crystal & symmetry & case & method & remark & result \\
\hline
Mo & Im-3m & Pt on Mo's site at the 1/2⟨111⟩ 71° mixed dislocation, Burgers vector 1/2⟨111⟩, line along ⟨111⟩, glide plane (110), one defect per 8.1 Å of line & GGA-PBEsol & - & dNN(Pt) in the bulk 2.75 Å; net charge on the platinum atom from Löwdin population analysis, in the bulk 0.34 e \\
cubic Si & Fd-3m & substitutional Pt on the Si site at the Lomer dislocation core, Burgers vector 1/2⟨110⟩, line along ⟨110⟩, glide plane (001), core structure: 5/7 ring, one defect per 15.4 Å of line & r²SCAN & the crystal between the cell's cores is strongly sheared & distance between Pt and its closest neighboring atom at the core, charge 0 2.29 Å; Löwdin atomic charge of Pt at the dislocation core (defect charge state 0) 0.37 e; lowest-energy site to core center distance (q = 0) 8.5 Å; percentage excess in Voronoi volume, in the pristine core, at its preferred site in charge state 0 1.3 % \\
cubic RuAl & Pm-3m & Pt substituting for Ru at the (110) antiphase boundary, displacement vector 1/2[1-11], after lateral displacement from the ideal structure & r²SCAN & - & nearest-neighbor distance of Pt on the site nearest the fault plane 2.577 Å; shortest bond length of Pt in the bulk-like region away from the fault 2.627 Å; relaxation volume at a bulk-like site far from the fault plane 1.0 Å³ \\
cubic Ir & Fm-3m & platinum replacing iridium at the 60-degree (1/2)⟨110⟩ dislocation, b = 1/2⟨110⟩, line direction ⟨110⟩, slip plane (111), defect spacing of 8.1 Å along the line & GGA-PBEsol & - & dNN(Pt) in the bulk 2.73 Å; net charge on the platinum atom from Löwdin population analysis, in the bulk 0.30 e \\
cubic Cu & Fm-3m & Pt solute substituting for Cu at the edge dislocation with Burgers vector 1/2⟨110⟩, b = 1/2⟨110⟩, line direction ⟨112⟩, slip plane (111), defect spacing of 8.7 Å along the line & GGA-PBEsol & - & dNN(Pt) in the bulk 2.56 Å; net charge on the platinum atom from Löwdin population analysis, in the bulk -0.26 e \\
cubic Al & Fm-3m & Pt solute substituting for Al at the edge dislocation with Burgers vector 1/2⟨110⟩, b = 1/2⟨110⟩, line direction ⟨112⟩, slip plane (111), defect spacing of 9.8 Å along the line & GGA-PBEsol & - & nearest-neighbor distance of Pt at the dislocation core 2.63 Å; Löwdin charge on Pt at the dislocation core 0.47 e; separation between the most favourable binding site and the centre of the dislocation core 3.6 Å; excess Voronoi volume of its most stable site in the clean dislocation core -2.0 % \\